With HSE06 on r²SCAN geometries, we obtain for a Zn atom (bonded to 4 O at 1.95 to 2.02 Å) in low-density amorphous InGaZnO$_4$ (5.53 g/cm³) (non-defective cell, melt-quench realization 7) (remark: such values missed their lab check; a learned potential made the glass) a quadrupole coupling C_Q of ⁶⁷Zn of 27.5 MHz.

With r²SCAN, we obtain for the H$_{i}$–Vac$_{O}$ pair in B4 ZnO (net charge +1 e) (remark: such values missed their lab check, which had only other elements; the H fills the vacancy) an initial-state Zn 2p binding-energy shift from the perfect crystal (mean over 3 atoms 1.9 Å from the defect's centre) of 1.31 eV, an initial-state Zn 2p binding-energy shift from the perfect crystal (one atom 2.4 Å from the defect's centre) of 1.35 eV and an initial-state Zn 2p binding-energy shift from the perfect crystal (one atom 3.2 Å from the defect's centre) of 0.38 eV.

With r²SCAN+rVV10, we obtain for bare buckled-dimer Si(100), p(2×2) cell, following fluorine adsorption to 3.4 × 10¹⁴ cm⁻² (in-plane supercell area: 1.18 nm2) (remark: from a provisional projection) a mean ICOHP of the intact back bonds to Si before the modification (surface Si bonded to 1 F of the added atoms) of -5.59 eV and a mean ICOHP of the intact back bonds to Si after the modification (surface Si bonded to 1 F of the added atoms) of -5.48 eV.

Calculations on antisite disorder in Al$_3$Hf (I4/mmm, no. 139) (DO22 structure, LRO = 0.75, vs. 1 when fully ordered and 0 for random site occupancy) with r²SCAN on PBEsol geometries yield a density of states at the Fermi level of 0.40 states/(eV atom) and an energy above the perfect crystal of 0.129 eV/atom.

Calculations on the reaction MoOCl4 → MoCl4* + O* at a full inhibitor layer of aniline (bound by aniline → C6H6N* + ½ H2; 2.6 per nm²) on bare Mo(110) (1.54 nm² cell) with r²SCAN+rVV10 (remark: not checked against measurements; from a constrained structure, not a true saddle) yield a transition-state energy (relative to the separated reactants) of -1.28 eV and a shift of the transition-state energy by the inhibitor (inhibited less uninhibited surface, each at its best site) of 5.00 eV.

Calculations on gaseous Zr(SiH3)Cl3 (name: trichloro(silyl)zirconium) with ωB97X-D3(BJ) yield a Zr-Si distance of 2.686 Å, a Zr-Cl distance (center to ligand) of 2.314 Å, a smallest Cl-Zr-Cl angle of 115 degrees, a largest Cl-Zr-Cl angle of 116 degrees, a smallest Cl-Zr-Si angle of 102 degrees and a largest Cl-Zr-Si angle of 103 degrees.

With r²SCAN, we obtain for C-substituted SiGe (F-43m, 3.7% C occupancy on the Ge site, 8.7×10²⁰ cm⁻³) (alloy with chemical order, periodic uncharged dopants, r2SCAN-optimized lattice of the undoped material, site-symmetry group -43m) (remark: not checked against measurements) a mean nearest-neighbor distance of C of 2.059 Å, a displacement of C from the lattice site of 0.00 Å and a mean nearest-neighbor distance of the replaced atom in the undoped host of 2.402 Å.

With LDA, we obtain for polar orthorhombic (Pca21) Hf0.5Zr0.5O2 with Nd on 12.5% of the cation sites and compensating vacancies on 3.12% of the O sites (stress-free, one quasi-random Hf14Zr14Nd4O62 cell, uniform polarization reversal with oxygen crossing the cation planes, through Pbcm) (remark: not checked against measurements) a switching barrier of 158.4 meV per formula unit, an energy of the reversed state relative to the start, with the dopants left in place of 27.5 meV per formula unit and a spontaneous polarization (half the charge switched along c) of 70.1 μC/cm².

Calculations on the reaction CHO2* + H2 → HCOOH + H* at a full inhibitor layer of HCOOH (bound by HCOOH + OH* → CHO2* + H2O; 4.5 per nm²) on a-Al$_2$O$_3$ slab with 7.2 surface OH per nm² (1.11 nm² surface unit cell, gas-phase pressure of 10 Pa) with transition-state theory on rev-vdW-DF2//r²SCAN+rVV10 (remark: r2SCAN+rVV10 missed its lab check on layers' densities and losses; one patch of a glass that a learned potential made; the loss may only thin the layer; the slab has a lower form) yield a log10 of the net rate per site in s⁻¹, ignoring competing reactions (150 °C) of -18.4, a log10 of the net rate per site in s⁻¹, ignoring competing reactions (250 °C) of -13.4, a log10 of the net rate per site in s⁻¹, ignoring competing reactions (350 °C) of -10.1 and a log10 of the net rate per site in s⁻¹, ignoring competing reactions (450 °C) of -7.7.

Calculations on interstitial H near the interface of amorphous HfO2 on amorphous Al2O3 (4.5 Å into the amorphous HfO2 from interface 2, bonded to 1 O at charge +1, bonded to 2 Hf at charge -1) with HSE06 (remark: one site in one model; shallow levels aren't counted) yield a stable charge with the Fermi level at the VBM of amorphous HfO2 of 1 e and a stable charge with the Fermi level at the CBM of amorphous HfO2 of -1 e.

With HSE06 ΔSCF on r²SCAN+rVV10 geometries, we obtain for a surface Si atom (bonded to O and 2 C, and to O of the adsorbate; 1.3 Å below the adsorbate-free surface's top heavy atom) beside reacted hexafluoroacetylacetone (enol) (turned into C6H5F6O2 (with CH3 from the slab, on Si)) on α-cristobalite SiO2(101) with 2.4 OSiMe3 and 2.4 OH per nm² (coverage 0.61 per nm²) (remark: its lab check passed, but had no case like this; one of several forms of this termination; other products may be lower) a core-level Si 2p3/2 binding energy (from the vacuum level of the adsorbate-free surface, calibrated to one measured line) of 106.64 eV and a core-level Si 2p3/2 binding-energy shift (relative to the substrate's own line) of -1.23 eV.

With LAK on r²SCAN geometries, we obtain for a Ga atom (bonded to 4 O; 2.66 Å from the defect) at an O vacancy (charge +2; the missing O was bonded to 3 Ga; nearest metals Ga at 1.9 Å, Ga at 2.0 Å, Ga at 2.1 Å, Ga at 2.7 Å and Ga at 2.9 Å) in amorphous Ga2O3 (remark: such values missed their lab check; a learned potential made the glass) a quadrupole coupling C_Q of ⁷¹Ga of -16.1 MHz.

Calculations on gaseous Pd(acac)2 (name: bis(acetylacetonato)palladium) with B2GP-PLYP-D3(BJ)//ωB97X-D3(BJ) (remark: not checked against measurements) yield a vertical ionization energy of 8.19 eV, an adiabatic ionization energy of 7.88 eV, an adiabatic electron affinity of 1.06 eV and an anion vertical detachment energy of 2.39 eV.

With B2GP-PLYP-D3(BJ)//ωB97X-D3(BJ), we obtain for electron-attachment-induced NH$_2$ loss from gas-phase Si(NH$_2$)$_4$ giving Si(NH$_2$)$_3$⁻ (remark: not checked against measurements) a thermochemical threshold energy at 0 K of 4.13 eV.

With ωB97M-V/C-PCM//B3LYP-D4 with no outer waters, we obtain for the aqueous equilibrium [GeF2(OH)2(H2O)2] + HF ⇌ [GeF3(OH)(H2O)2] + H2O (remark: not checked against measurements, and ωB97M-V/SMD's mean absolute error on binding constants is 8.1 log units) a log10 of the equilibrium constant at 25 °C of 5.3.

With RPBE-D3//r²SCAN+rVV10, we obtain for atomic H adsorbed on AlN(0001), with three F for every four top Al atoms (areal density of adsorbates: 1.00 nm⁻²) (remark: not checked against measurements; the slab has an unscreened polarization field; a bond of the surface opens) an adsorption energy (negative if bound) of -0.90 eV and an adsorption energy (against half a free H2 molecule) of 1.39 eV.